- H-terminated Si(111), reaction SnCl4(g) + H* → SnCl3* + HCl(g) (exchange with a surface group; the two bonds swap partners) at a surface Si atom, 1.15 nm² supercell: r²SCAN+rVV10 (remark: not checked against measurements; other bonds change too) Ea (from the adsorbed state) 1.75 eV, energy of the activated complex with the isolated reactants taken as zero 1.42 eV, reverse barrier from the adsorbed products 1.89 eV, effective barrier with desorption included (largest climb from any state to a later one along the reaction path) 1.75 eV